Relaxed structures from a DFT study of an Al vacancy near the interface of Si3N4 on the polar faces of Al0.25Ga0.75N

They can include metastable forms and reference structures, such as a clean host or a free molecule. Learned potentials proposed many of the starting structures, and made any amorphous part.

A periodic cell (Al19Ga55H21N146Si50, charge +3), relaxed in r2SCAN:
291
Lattice="11.4786 0 0 -0.4415 11.4701 0 -0.3003 -0.2072 23.7841" pbc="T T T"
H 7.217 10.361 0.012
N 10.174 1.216 0.484
N 0.028 6.654 0.532
N 9.161 4.425 0.7
N 6.959 2.001 0.831
N 3.803 2.731 0.845
N 0.725 3.535 0.844
N 6.055 5.045 0.759
N 2.102 8.916 0.824
N 10.543 9.703 0.799
N 4.282 11.093 0.778
N 8.275 7.404 0.891
N 5.21 8.052 0.898
N 1.605 0.444 1
N 3.066 5.797 0.998
N 7.438 10.445 0.996
Ga 8.728 2.484 1.141
Ga 10.119 7.882 1.292
Al 9.224 10.978 1.285
Ga 6.5 0.283 1.411
Ga 3.345 0.907 1.428
Al 0.373 1.707 1.365
Ga 5.645 3.216 1.383
Ga 10.97 4.922 1.353
Ga 7.787 5.618 1.363
Al 4.732 6.284 1.437
Ga 1.77 7.073 1.367
Al 0.816 10.199 1.401
Ga 2.537 4.09 1.474
Ga 6.95 8.657 1.51
Ga 3.873 9.344 1.477
N 9.203 10.951 3.217
N 0.326 1.798 3.314
N 8.752 2.512 3.279
N 10.935 4.884 3.314
N 10.074 7.863 3.254
N 0.839 10.087 3.321
N 6.499 0.217 3.369
N 3.471 0.971 3.388
N 5.615 3.337 3.362
N 7.788 5.575 3.351
N 4.8 6.34 3.372
N 1.716 7.13 3.355
N 6.921 8.629 3.431
N 3.877 9.333 3.409
N 2.497 4.057 3.463
Ga 9.167 4.31 3.55
Ga 1.666 0.454 3.883
Ga 10.078 1.232 3.918
Ga 6.941 2.022 3.884
Al 6.045 5.066 3.942
Al 3.003 5.845 3.895
Ga 8.322 7.386 3.922
Ga 10.529 9.657 3.906
Ga 7.432 10.448 3.934
Ga 3.853 2.763 3.992
Ga 0.714 3.565 4.004
Ga -0.053 6.666 4.027
Al 5.191 8.094 3.99
Al 2.119 8.866 3.985
Ga 4.313 11.148 4.016
N 6.079 5.038 5.84
N 2.971 5.843 5.844
N 1.69 0.464 5.879
N 10.095 1.205 5.885
N 6.946 1.963 5.882
N 3.851 2.767 5.945
N -0.001 6.719 5.894
N 8.329 7.399 5.875
N 5.184 8.136 5.882
N 2.186 8.878 5.891
N 10.522 9.676 5.864
N 7.405 10.48 5.904
N 4.347 11.14 5.977
N 0.641 3.593 6.12
Al 6.498 0.188 6.527
Ga 5.632 3.26 6.547
Ga 4.708 6.354 6.514
Al 1.688 7.118 6.452
Ga 10.15 7.862 6.492
Ga 6.946 8.696 6.492
Al 3.886 9.378 6.517
Ga 0.832 10.121 6.531
Ga 9.2 10.854 6.543
Ga 3.442 0.964 6.573
Ga 0.37 1.609 6.615
Ga 8.666 2.158 6.602
Ga 2.583 4.095 6.587
Ga 7.611 5.827 6.561
N 11.014 4.147 6.765
N 11.039 4.335 8.033
N 6.544 0.205 8.426
N 8.749 2.456 8.446
N 7.851 5.547 8.394
N 1.773 7.083 8.363
N 10.104 7.924 8.449
N 6.96 8.616 8.432
N 3.949 9.323 8.406
N 3.435 0.988 8.534
N 0.438 1.622 8.546
N 5.65 3.272 8.489
N 2.672 3.998 8.516
N 4.849 6.306 8.465
N 0.859 10.16 8.514
N 9.209 10.904 8.488
Ga 9.183 4.267 8.944
Ga 8.337 7.386 9.034
Al 5.238 8.084 9.039
Ga 6.953 1.969 9.131
Al 3.938 2.727 9.137
Al 6.099 5.01 9.073
Ga 3.052 5.809 9.128
Ga 0.055 6.872 9.065
Ga 2.205 8.875 9.126
Ga 7.428 10.4 9.107
Ga 4.323 11.121 9.087
Al 1.756 0.396 9.199
Ga 10.108 1.192 9.156
Ga 0.979 3.39 9.161
Ga 10.569 9.725 9.216
N 9.248 4.299 10.849
N 6.159 4.984 10.943
N 0.006 6.622 10.919
N 8.36 7.371 10.916
N 5.227 8.074 10.914
N 3.932 2.745 11.02
N 4.28 11.036 11.015
N 1.703 0.427 11.1
N 10.085 1.275 11.064
N 7.059 1.972 11.067
N 0.845 3.472 11.106
N 2.994 5.827 11.05
N 2.199 8.79 11.078
N 7.443 10.4 11.052
N 10.571 9.745 11.212
Ga 10.996 4.843 11.517
Ga 6.478 0.154 11.62
Al 8.811 2.571 11.567
Ga 7.891 5.608 11.573
Ga 4.816 6.265 11.582
Ga 10.101 7.899 11.623
Ga 6.991 8.586 11.581
Al 3.949 9.255 11.631
Ga 3.489 0.947 11.746
Al 0.373 1.675 11.673
Ga 5.691 3.216 11.677
Al 1.709 7.056 11.699
Ga 2.643 4.042 11.811
Ga 9.134 11.009 11.809
Ga 0.965 10.097 11.906
H 0.248 1.501 13.241
H 3.669 1.096 13.308
N 6.11 0.017 13.44
N 8.969 2.948 13.357
N 10.819 5.189 13.424
N 6.993 8.269 13.449
N 8.102 5.759 13.47
N 5.034 6.102 13.462
N 1.406 7.146 13.545
N 10.007 7.805 13.495
N 4.072 8.687 13.559
N 5.598 3.141 13.739
N 2.97 4.279 13.665
N 9.047 -0.013 13.799
N 1.584 9.822 13.813
H 0.005 4.521 13.862
Si 9.172 4.561 13.93
H 6.567 3.4 13.964
Si 8.407 7.407 14.014
H 4.273 9.619 13.963
Si -0.196 6.831 14.126
Si 5.502 7.615 14.06
Si 4.572 4.656 14.234
H 0.467 2.648 14.309
Si 2.396 8.337 14.331
H 9.349 10.973 14.37
Si 5.642 1.348 14.487
Si 6.981 11.182 14.5
Si 8.867 1.729 14.558
N 0.565 3.403 14.997
N 7.298 1.39 15.15
Si 2.187 3.901 15.134
Si 0.908 10.605 15.11
N 1.542 0.807 15.37
N 10.68 10.65 15.52
N 9.22 4.317 15.591
N 3.389 2.742 15.711
N 8.472 7.845 15.712
N 4.68 0.472 15.779
N 10.12 1.84 15.752
N 5.698 7.656 15.763
N 6.605 10.176 15.796
N -0.377 6.78 15.866
Si 10.634 3.459 16.032
N 4.723 4.841 15.957
N 2.817 8.044 16.008
Si -0.084 0.807 16.135
Si 3.036 1.182 16.147
H 9.033 5.099 16.206
N 1.962 5.258 16.25
Si 7.047 8.586 16.307
N 1.288 10.017 16.743
Si 9.812 7.575 16.753
Si 4.379 7.93 16.759
Si 5.28 10.863 16.792
Si 4.551 3.349 16.855
H 6.452 2.086 16.957
Si 0.51 5.747 17.013
Si 3.451 5.398 17.065
Si -0.366 10.192 17.144
N 4.249 9.578 17.389
N 11.082 4.208 17.474
Si 2.513 9.169 17.459
N 5.711 2.376 17.6
H 6.809 6.04 17.698
N 2.597 1.354 17.791
N 10.301 8.911 17.788
N -0.142 0.311 17.854
N 9.4 6.425 17.942
N 6.855 0.121 18.041
N 4.06 6.705 17.962
N 7.087 8.764 18.016
N 3.498 4.008 18.063
H 2.04 0.616 18.194
N 0.607 6.747 18.445
H 8.744 2.14 18.499
Si 7.928 5.99 18.653
Si 7.375 10.358 18.742
Si 2.671 2.735 18.796
Si 10.062 3.885 18.913
Si 5.92 1.276 19.024
N 9.642 2.204 18.974
N 8.355 4.427 19.209
Si 10.567 6.51 19.227
N 2.108 8.853 19.192
Si 10.359 0.681 19.262
N 8.981 10.668 19.358
Si 10.112 9.295 19.492
Si 6.498 8.123 19.578
Si 4.272 6.282 19.686
N 4.98 -0.062 19.825
N 1.298 3.03 19.829
Si 1.607 7.272 19.793
N 10.93 4.978 19.941
N 3.807 2.304 19.986
N 5.423 4.905 20.041
N 2.563 5.862 20.137
N 7.495 6.861 20.108
N 4.891 7.926 20.137
N 9.899 7.771 20.172
N 6.638 9.753 20.181
N 6.399 2.475 20.254
Si 7.104 4.048 20.297
N 2.137 0.322 20.37
Si 1.713 10.067 20.436
Si 1.13 4.659 20.468
N -0.03 9.889 20.453
Si 4.889 3.369 20.619
Si 3.769 0.745 20.655
Si 4.779 9.735 20.662
Si 1.123 1.6 20.905
N 10.981 0.946 20.993
H -0.394 10.697 20.972
Si 8.69 7.38 21.318
N 0.705 7.377 21.418
H 0.163 8.243 21.373
N 3.133 9.881 21.539
Si 7.257 10.091 21.775
N 8.362 0.288 22.001
N 7.333 4.332 22.049
H 7.538 0.864 22.206
N 0.773 4.834 22.191
N 9.542 6.036 22.222
N 8.204 8.746 22.193
N 4.058 0.951 22.343
Si 9.798 1.267 22.331
N 4.488 3.655 22.277
N 5.528 10.152 22.276
N 1.647 2.292 22.408
N 10.087 3.045 22.389
H 5.451 6.169 22.396
Si -0.166 6.251 22.479
Si 8.947 4.422 22.675
Si 5.737 4.771 22.773
Si 4.039 10.833 22.803
Si 3.401 2.422 22.896
Si 0.358 3.355 22.891
H 1.877 8.689 23.586
H 10.195 9.475 23.557
H 7.919 7.392 23.663
H 4.937 7.903 23.66

A periodic cell (Al19Ga55H21N146Si50, charge +2, net moment 1 μB), relaxed in r2SCAN:
291
Lattice="11.4786 0 0 -0.4415 11.4701 0 -0.3003 -0.2072 23.7841" pbc="T T T"
H 7.23 10.349 0.012
N 10.172 1.22 0.49
N 0.019 6.64 0.547
N 9.155 4.421 0.691
N 6.962 1.998 0.822
N 3.798 2.73 0.847
N 6.059 5.04 0.766
N 2.097 8.913 0.831
N 10.539 9.7 0.805
N 4.279 11.091 0.776
N 0.715 3.541 0.856
N 8.275 7.387 0.902
N 5.21 8.049 0.899
N 1.6 0.444 0.999
N 3.066 5.797 0.987
N 7.44 10.438 0.997
Ga 8.725 2.504 1.193
Ga 10.115 7.877 1.305
Al 9.223 10.981 1.294
Ga 6.504 0.281 1.413
Ga 3.34 0.905 1.434
Al 0.371 1.71 1.376
Ga 5.647 3.21 1.389
Ga 10.929 4.902 1.403
Ga 7.801 5.593 1.406
Al 4.732 6.279 1.441
Ga 1.764 7.065 1.374
Al 0.811 10.2 1.409
Ga 2.531 4.095 1.481
Ga 6.954 8.647 1.515
Ga 3.873 9.341 1.481
N 9.203 10.956 3.221
N 0.328 1.805 3.322
N 8.747 2.52 3.268
N 10.072 7.865 3.262
N 0.837 10.089 3.326
N 6.497 0.211 3.366
N 3.468 0.968 3.39
N 5.61 3.334 3.359
N 10.898 4.875 3.357
N 7.779 5.57 3.36
N 4.793 6.341 3.37
N 1.714 7.128 3.36
N 6.922 8.626 3.432
N 3.876 9.332 3.41
N 2.494 4.062 3.466
Ga 9.133 4.3 3.834
Ga 1.661 0.459 3.895
Ga 10.07 1.243 3.926
Ga 6.941 2.017 3.894
Al 3.004 5.847 3.909
Ga 8.318 7.374 3.935
Ga 10.524 9.66 3.915
Ga 7.431 10.444 3.942
Ga 3.852 2.763 3.993
Ga 0.709 3.578 4.02
Al 6.039 5.066 3.951
Ga -0.059 6.657 4.032
Al 5.192 8.092 3.994
Al 2.118 8.866 3.988
Ga 4.316 11.148 4.022
N 6.07 5.039 5.842
N 1.685 0.476 5.886
N 10.082 1.25 5.889
N 6.942 1.954 5.879
N 3.85 2.763 5.942
N 2.986 5.849 5.852
N 0.013 6.741 5.899
N 8.335 7.358 5.881
N 5.189 8.137 5.881
N 2.19 8.887 5.893
N 10.513 9.694 5.871
N 7.409 10.461 5.905
N 4.357 11.143 5.981
N 0.662 3.626 6.149
Al 6.525 0.197 6.525
Ga 8.693 2.398 6.503
Ga 5.639 3.257 6.529
Ga 7.774 5.632 6.466
Ga 4.749 6.347 6.512
Al 1.707 7.126 6.457
Ga 10.136 7.871 6.487
Ga 6.966 8.654 6.487
Al 3.898 9.381 6.516
Ga 0.827 10.13 6.53
Ga 9.188 10.902 6.536
Ga 3.446 0.963 6.572
Ga 0.36 1.635 6.615
Ga 2.607 4.1 6.591
N 11.087 4.277 6.786
N 11.098 4.421 8.08
N 6.553 0.206 8.426
N 8.771 2.482 8.412
N 7.867 5.539 8.372
N 1.776 7.08 8.365
N 10.109 7.917 8.446
N 6.965 8.616 8.43
N 3.95 9.323 8.407
N 3.441 0.988 8.534
N 0.444 1.628 8.548
N 5.66 3.272 8.479
N 2.688 3.998 8.52
N 4.857 6.308 8.467
N 0.863 10.162 8.513
N 9.215 10.909 8.485
Ga 9.199 4.28 8.947
Al 6.123 5.015 9.044
Ga 0.043 6.812 9.03
Ga 8.333 7.365 9.001
Al 5.245 8.084 9.031
Ga 10.101 1.208 9.126
Ga 6.984 1.979 9.097
Al 3.953 2.727 9.129
Ga 3.065 5.811 9.12
Ga 2.201 8.869 9.119
Ga 7.436 10.398 9.091
Ga 4.333 11.123 9.077
Al 1.758 0.399 9.192
Ga 0.986 3.396 9.159
Ga 10.571 9.716 9.199
N 9.259 4.301 10.857
N 6.169 4.987 10.927
N 0.011 6.616 10.904
N 8.364 7.369 10.898
N 5.232 8.075 10.91
N 10.09 1.278 11.048
N 7.071 1.974 11.05
N 3.941 2.745 11.017
N 3.001 5.828 11.048
N 7.449 10.399 11.043
N 4.286 11.037 11.01
N 1.711 0.429 11.099
N 0.855 3.47 11.111
N 2.202 8.79 11.075
N 10.576 9.742 11.203
Ga 11.007 4.842 11.514
Ga 6.486 0.158 11.603
Al 8.819 2.571 11.557
Ga 7.9 5.609 11.56
Ga 4.825 6.263 11.567
Ga 10.106 7.893 11.601
Ga 6.999 8.584 11.565
Al 3.953 9.255 11.619
Ga 3.498 0.948 11.737
Al 0.376 1.676 11.661
Ga 5.705 3.219 11.655
Al 1.71 7.056 11.684
Ga 2.65 4.042 11.802
Ga 9.14 11.011 11.784
Ga 0.966 10.097 11.893
H 0.243 1.499 13.232
H 3.692 1.102 13.303
N 6.114 0.018 13.427
N 8.971 2.947 13.353
N 10.822 5.191 13.423
N 6.996 8.27 13.441
N 8.105 5.76 13.463
N 5.038 6.101 13.454
N 1.407 7.146 13.537
N 10.009 7.805 13.482
N 4.073 8.687 13.553
N 5.6 3.143 13.73
N 2.971 4.279 13.661
N 9.046 -0.009 13.792
N 1.584 9.823 13.812
H 0.007 4.524 13.861
Si 9.174 4.561 13.921
H 6.568 3.399 13.957
Si 8.409 7.408 14.003
Si 5.505 7.614 14.049
H 4.275 9.619 13.955
Si -0.196 6.834 14.117
Si 4.574 4.656 14.225
H 0.466 2.647 14.303
Si 2.397 8.338 14.321
H 9.347 10.975 14.358
Si 5.638 1.348 14.47
Si 6.981 11.185 14.491
Si 8.866 1.728 14.55
N 0.565 3.4 14.995
N 7.295 1.391 15.142
Si 2.188 3.902 15.128
Si 0.907 10.604 15.108
N 1.54 0.806 15.37
N 10.679 10.649 15.521
N 9.22 4.319 15.584
N 3.386 2.742 15.708
N 8.473 7.849 15.704
N 4.678 0.472 15.772
N 10.117 1.84 15.75
N 5.698 7.658 15.755
N 6.605 10.178 15.789
N -0.376 6.784 15.861
Si 10.633 3.46 16.027
N 4.721 4.841 15.951
N 2.816 8.044 16.002
Si -0.087 0.807 16.134
Si 3.035 1.182 16.145
H 9.036 5.102 16.197
N 1.959 5.258 16.245
Si 7.047 8.588 16.299
Si 9.811 7.578 16.748
N 1.287 10.016 16.744
Si 4.379 7.931 16.752
Si 5.279 10.865 16.784
H 6.444 2.083 16.948
Si 4.548 3.35 16.85
Si 0.508 5.75 17.009
Si 3.449 5.399 17.06
Si -0.365 10.194 17.145
N 4.249 9.578 17.383
N 11.08 4.209 17.47
Si 2.513 9.167 17.456
N 5.707 2.375 17.594
H 6.81 6.043 17.692
N 2.596 1.357 17.79
N 10.298 8.914 17.786
N -0.144 0.313 17.854
N 9.399 6.428 17.938
N 6.852 0.123 18.037
N 4.059 6.707 17.957
N 7.086 8.767 18.01
N 3.495 4.009 18.058
H 2.039 0.618 18.193
N 0.606 6.749 18.442
H 8.743 2.14 18.501
Si 7.927 5.992 18.649
Si 7.372 10.361 18.739
Si 2.668 2.737 18.796
Si 10.06 3.887 18.91
Si 5.916 1.279 19.02
N 9.643 2.206 18.972
N 8.353 4.429 19.204
Si 10.566 6.511 19.225
N 2.106 8.854 19.191
Si 10.359 0.684 19.268
N 8.979 10.671 19.357
Si 10.109 9.296 19.491
Si 6.497 8.127 19.574
Si 4.27 6.283 19.683
N 4.975 -0.058 19.821
N 1.296 3.032 19.831
Si 1.603 7.273 19.797
N 10.927 4.979 19.937
N 3.805 2.308 19.986
N 5.42 4.907 20.033
N 2.561 5.865 20.136
N 7.494 6.863 20.102
N 4.889 7.929 20.132
N 6.396 2.479 20.247
N 9.897 7.772 20.169
N 6.635 9.756 20.177
Si 7.102 4.051 20.297
N 2.133 0.326 20.371
N -0.033 9.892 20.449
Si 1.711 10.07 20.435
Si 1.123 4.659 20.474
Si 4.888 3.372 20.62
Si 3.766 0.749 20.656
Si 4.777 9.74 20.66
Si 1.118 1.603 20.912
N 10.977 0.945 20.998
H -0.396 10.7 20.968
Si 8.689 7.38 21.319
N 0.699 7.376 21.422
H 0.157 8.24 21.376
N 3.131 9.884 21.535
Si 7.255 10.095 21.773
N 8.361 0.289 22.01
N 7.332 4.332 22.045
N 0.767 4.835 22.193
N 9.538 6.037 22.221
N 8.202 8.749 22.184
H 7.543 0.851 22.271
N 4.055 0.953 22.342
N 4.489 3.655 22.277
N 5.525 10.156 22.27
Si 9.796 1.269 22.352
N 1.643 2.298 22.413
N 10.089 3.046 22.388
H 5.452 6.161 22.398
Si -0.172 6.249 22.496
Si 8.944 4.42 22.684
Si 5.742 4.767 22.786
Si 4.036 10.835 22.805
Si 3.398 2.425 22.901
Si 0.351 3.36 22.904
H 1.869 8.685 23.593
H 10.192 9.473 23.564
H 7.917 7.347 23.673
H 4.937 7.899 23.661

A periodic cell (Al19Ga55H21N146Si50, charge +4, net moment 1 μB), relaxed in r2SCAN:
291
Lattice="11.4786 0 0 -0.4415 11.4701 0 -0.3003 -0.2072 23.7841" pbc="T T T"
H 7.217 10.355 0.014
N 10.174 1.218 0.482
N 0.03 6.655 0.532
N 9.161 4.426 0.7
N 6.959 2.001 0.826
N 3.803 2.732 0.846
N 0.726 3.536 0.843
N 6.055 5.045 0.763
N 2.102 8.917 0.826
N 10.544 9.703 0.801
N 4.281 11.097 0.777
N 8.276 7.404 0.895
N 5.211 8.052 0.901
N 1.605 0.445 0.996
N 3.066 5.797 0.994
N 7.438 10.445 0.997
Ga 8.726 2.485 1.146
Ga 10.119 7.883 1.296
Al 9.224 10.977 1.287
Ga 6.501 0.283 1.414
Ga 3.343 0.908 1.433
Al 0.374 1.708 1.367
Ga 5.646 3.214 1.389
Ga 10.97 4.922 1.356
Ga 7.788 5.619 1.369
Al 4.73 6.285 1.442
Ga 1.772 7.074 1.37
Al 0.816 10.201 1.402
Ga 2.538 4.093 1.478
Ga 6.95 8.657 1.515
Ga 3.874 9.346 1.479
N 9.203 10.95 3.218
N 0.326 1.797 3.315
N 8.752 2.511 3.279
N 10.935 4.882 3.315
N 10.075 7.862 3.256
N 0.839 10.087 3.322
N 6.498 0.216 3.371
N 3.47 0.97 3.391
N 5.615 3.335 3.366
N 7.788 5.573 3.356
N 4.798 6.339 3.375
N 1.716 7.129 3.357
N 6.921 8.628 3.435
N 3.877 9.333 3.411
N 2.497 4.056 3.466
Ga 9.167 4.309 3.554
Ga 1.665 0.454 3.886
Ga 10.078 1.231 3.918
Ga 6.941 2.02 3.887
Al 6.044 5.065 3.946
Al 3.003 5.843 3.899
Ga 8.323 7.385 3.924
Ga 10.529 9.656 3.906
Ga 7.432 10.447 3.935
Ga 3.853 2.762 3.996
Ga 0.714 3.565 4.004
Ga -0.053 6.664 4.029
Al 5.19 8.092 3.992
Al 2.119 8.865 3.986
Ga 4.313 11.147 4.018
N 6.077 5.035 5.845
N 2.971 5.838 5.85
N 1.689 0.463 5.883
N 10.096 1.204 5.886
N 6.945 1.961 5.886
N -0.001 6.712 5.898
N 8.329 7.396 5.877
N 5.183 8.131 5.886
N 2.185 8.873 5.894
N 10.523 9.672 5.865
N 7.405 10.477 5.906
N 3.85 2.763 5.95
N 4.345 11.137 5.98
N 0.639 3.596 6.128
Al 6.498 0.184 6.526
Ga 5.631 3.256 6.548
Ga 4.707 6.35 6.516
Al 1.688 7.113 6.454
Ga 10.149 7.858 6.489
Ga 6.946 8.692 6.49
Al 3.885 9.374 6.517
Ga 0.831 10.119 6.529
Ga 9.2 10.851 6.54
Ga 3.441 0.96 6.573
Ga 0.369 1.607 6.617
Ga 8.666 2.153 6.602
Ga 2.584 4.091 6.59
Ga 7.611 5.823 6.561
N 11.018 4.154 6.77
N 11.042 4.343 8.043
N 6.543 0.199 8.428
N 8.75 2.451 8.447
N 7.848 5.542 8.395
N 1.773 7.074 8.368
N 10.103 7.916 8.449
N 6.958 8.61 8.433
N 3.947 9.317 8.409
N 3.435 0.982 8.539
N 5.65 3.266 8.496
N 2.672 3.991 8.524
N 4.846 6.298 8.472
N 0.859 10.154 8.515
N 9.21 10.899 8.488
N 0.438 1.618 8.55
Ga 9.184 4.263 8.939
Ga 8.336 7.38 9.028
Al 5.237 8.078 9.036
Ga 6.955 1.963 9.126
Al 3.938 2.718 9.134
Al 6.1 5.005 9.071
Ga 3.051 5.801 9.13
Ga 0.051 6.855 9.056
Ga 2.201 8.867 9.121
Ga 7.429 10.393 9.098
Ga 4.323 11.114 9.082
Al 1.755 0.39 9.198
Ga 10.109 1.186 9.153
Ga 0.974 3.387 9.158
Ga 10.569 9.716 9.207
N 9.246 4.293 10.848
N 6.158 4.978 10.948
N 0.004 6.615 10.916
N 8.358 7.365 10.914
N 5.225 8.064 10.915
N 3.934 2.735 11.029
N 7.446 10.391 11.047
N 4.281 11.027 11.016
N 1.704 0.421 11.106
N 10.087 1.269 11.065
N 7.06 1.964 11.068
N 0.846 3.467 11.114
N 2.992 5.811 11.069
N 2.196 8.779 11.079
N 10.571 9.737 11.207
Ga 10.991 4.839 11.512
Ga 6.482 0.142 11.606
Al 8.813 2.565 11.562
Ga 7.895 5.604 11.566
Ga 4.818 6.259 11.575
Ga 10.099 7.894 11.614
Ga 6.99 8.581 11.572
Al 3.945 9.246 11.623
Ga 3.491 0.929 11.744
Al 0.372 1.67 11.673
Ga 5.698 3.209 11.661
Al 1.702 7.049 11.694
Ga 2.645 4.021 11.789
Ga 9.138 11 11.795
Ga 0.96 10.087 11.894
H 0.253 1.523 13.248
H 3.685 1.093 13.309
N 6.129 0.003 13.431
N 8.962 2.946 13.356
N 10.801 5.192 13.42
N 6.986 8.267 13.446
N 8.086 5.757 13.471
N 5.013 6.098 13.468
N 10.002 7.804 13.49
N 1.411 7.118 13.552
N 4.066 8.68 13.558
N 3.005 4.216 13.704
N 9.061 -0.021 13.793
N 5.61 3.132 13.76
N 1.573 9.804 13.811
H -0.017 4.522 13.853
Si 9.158 4.559 13.929
H 6.587 3.382 13.964
Si 8.401 7.406 14.011
H 4.266 9.613 13.958
Si -0.207 6.829 14.123
Si 5.496 7.62 14.059
Si 4.62 4.648 14.25
H 0.467 2.671 14.303
Si 2.393 8.328 14.331
H 9.365 10.967 14.362
Si 5.683 1.333 14.466
Si 8.879 1.718 14.547
Si 7 11.164 14.491
N 0.549 3.425 14.998
N 7.314 1.375 15.147
Si 0.905 10.599 15.104
Si 2.141 3.955 15.169
N 1.552 0.807 15.358
N 10.682 10.658 15.519
N 9.201 4.321 15.593
N 10.124 1.846 15.747
N 8.468 7.847 15.709
N 4.686 0.514 15.761
N 3.324 2.8 15.779
N 5.695 7.655 15.761
N 6.603 10.174 15.793
N -0.383 6.786 15.864
Si 10.614 3.47 16.038
N 4.745 4.843 15.967
N 2.816 8.043 16.011
Si -0.085 0.811 16.131
Si 3.046 1.171 16.122
H 9.015 5.108 16.201
N 1.96 5.292 16.264
Si 7.045 8.584 16.309
N 1.288 10.022 16.737
Si 9.806 7.583 16.753
Si 4.381 7.947 16.757
Si 5.29 10.877 16.789
Si 4.595 3.376 16.884
H 6.473 2.091 16.958
Si 0.492 5.768 17.023
Si 3.456 5.425 17.07
Si -0.364 10.198 17.145
N 4.243 9.6 17.37
N 11.082 4.218 17.472
Si 2.51 9.177 17.459
N 5.728 2.377 17.599
H 6.812 6.042 17.694
N 2.606 1.363 17.773
N 10.298 8.92 17.785
N -0.124 0.323 17.852
N 9.401 6.433 17.945
N 6.858 0.128 18.037
N 3.5 4.01 18.05
N 4.073 6.719 17.964
N 7.083 8.768 18.016
H 1.921 0.684 18.09
N 0.601 6.761 18.447
H 8.742 2.146 18.505
Si 7.928 5.994 18.653
Si 7.377 10.363 18.741
Si 2.672 2.732 18.804
Si 10.061 3.892 18.915
Si 5.926 1.274 19.037
N 9.649 2.211 18.962
N 8.357 4.431 19.206
Si 10.564 6.518 19.236
N 2.112 8.859 19.186
Si 10.363 0.69 19.265
N 8.985 10.678 19.348
Si 10.112 9.302 19.492
Si 6.501 8.13 19.583
Si 4.277 6.296 19.696
N 4.985 -0.059 19.821
N 1.305 3.035 19.824
Si 1.606 7.28 19.794
N 10.933 4.983 19.938
N 3.828 2.303 19.965
N 5.418 4.905 20.022
N 2.565 5.865 20.122
N 7.495 6.863 20.108
N 4.893 7.935 20.14
N 9.894 7.781 20.175
N 6.643 9.76 20.18
N 2.14 0.335 20.346
N 6.406 2.481 20.253
Si 7.112 4.053 20.302
N -0.026 9.896 20.446
Si 1.716 10.077 20.426
Si 1.129 4.664 20.471
Si 4.896 3.371 20.624
Si 3.772 0.744 20.652
Si 4.781 9.743 20.666
Si 1.123 1.602 20.907
N 10.982 0.95 20.99
H -0.392 10.699 20.972
Si 8.688 7.384 21.326
N 0.704 7.378 21.41
H 0.169 8.248 21.372
N 3.131 9.897 21.529
Si 7.257 10.098 21.779
N 8.363 0.294 22
N 7.332 4.338 22.048
H 7.541 0.864 22.23
N 0.775 4.837 22.189
N 9.543 6.038 22.219
N 8.199 8.75 22.193
N 4.058 0.959 22.335
Si 9.798 1.271 22.34
N 4.488 3.658 22.274
N 5.526 10.16 22.273
N 1.649 2.298 22.402
N 10.089 3.05 22.386
H 5.446 6.165 22.391
Si -0.165 6.254 22.485
Si 8.947 4.424 22.68
Si 5.737 4.772 22.784
Si 4.038 10.841 22.806
Si 3.4 2.426 22.901
Si 0.358 3.359 22.893
H 1.877 8.69 23.588
H 10.198 9.476 23.559
H 7.916 7.388 23.668
H 4.938 7.901 23.663
